Calculated properties

Within WC, BaMgNNa2O8P in P3, #143 is found to have a me* of 0.61 m₀.

AlInO3 in R32, #155 (keeping the InGaO3 lattice) was studied in vdW-DF-cx, where its me* equals 0.21 m₀.